Simulation summary

monoclinic Zr6RuIr5 in P2/m by r²SCAN => absorptive part of the interband relative permittivity at 3 eV 15, absorptive part of the interband relative permittivity at 5 eV 13
tetragonal Y3TaRu4 in P4/mmm by r²SCAN => absorptive part of the interband relative permittivity at 0.5 eV 47, absorptive part of the interband relative permittivity at 0.75 eV 30, absorptive part of the interband relative permittivity at 1 eV 26, absorptive part of the interband relative permittivity at 1.25 eV 27, absorptive part of the interband relative permittivity at 1.5 eV 23, absorptive part of the interband relative permittivity at 2 eV 15
tetragonal Sr3Ca12Al in P4/mmm by r²SCAN => absorptive part of the interband relative permittivity at 0.5 eV 62, absorptive part of the interband relative permittivity at 0.75 eV 26, absorptive part of the interband relative permittivity at 1 eV 21, absorptive part of the interband relative permittivity at 1.25 eV 18, absorptive part of the interband relative permittivity at 1.5 eV 12, absorptive part of the interband relative permittivity at 2 eV 5.0
orthorhombic Pt2RhGa in Fmmm by r²SCAN => absorptive part of the interband relative permittivity at 3 eV 15, absorptive part of the interband relative permittivity at 5 eV 7.3
MoNi2Rh in Pmmn by r²SCAN => absorptive part of the interband relative permittivity at 3 eV 28, absorptive part of the interband relative permittivity at 5 eV 7.7
ScRuB2 in Pnma by r²SCAN => absorptive part of the interband relative permittivity at 3 eV 15, absorptive part of the interband relative permittivity at 5 eV 10
trigonal MoAlGe in P3_212 by r²SCAN => absorptive part of the interband relative permittivity at 3 eV 16, absorptive part of the interband relative permittivity at 5 eV 17
tetragonal Ru2TaIn in P4/mmm by r²SCAN => absorptive part of the interband relative permittivity at 0.5 eV 19, absorptive part of the interband relative permittivity at 0.75 eV 14, absorptive part of the interband relative permittivity at 1 eV 13, absorptive part of the interband relative permittivity at 1.25 eV 16, absorptive part of the interband relative permittivity at 1.5 eV 20, absorptive part of the interband relative permittivity at 2 eV 23
tetragonal UNi2Si2 in I4/mmm by r²SCAN => absorptive part of the interband relative permittivity at 0.5 eV 25, absorptive part of the interband relative permittivity at 0.75 eV 40, absorptive part of the interband relative permittivity at 1 eV 45, absorptive part of the interband relative permittivity at 1.25 eV 37, absorptive part of the interband relative permittivity at 1.5 eV 22, absorptive part of the interband relative permittivity at 2 eV 15
GdPdCd in P-62m by r²SCAN => absorptive part of the interband relative permittivity at 3 eV 10, absorptive part of the interband relative permittivity at 5 eV 6.8
Ta2Nb3In in P4/mmm by r²SCAN => absorptive part of the interband relative permittivity at 0.5 eV 71, absorptive part of the interband relative permittivity at 0.75 eV 60, absorptive part of the interband relative permittivity at 1 eV 55, absorptive part of the interband relative permittivity at 1.25 eV 41, absorptive part of the interband relative permittivity at 1.5 eV 32, absorptive part of the interband relative permittivity at 2 eV 24
rhombohedral Sc4Ni2RhIn in R-3m by r²SCAN => absorptive part of the interband relative permittivity at 3 eV 11, absorptive part of the interband relative permittivity at 5 eV 10